Calculated properties

Compound, Space group, Case, Functional, D(E) averaged from about 0.2 eV below to about 0.2 eV above EF [states/eV per atom]
Cu2SiS4, I-42m, in the Cu2SiSe4 lattice, PBEsol, 1.012
In3O, P6322, -, MS0, 0.216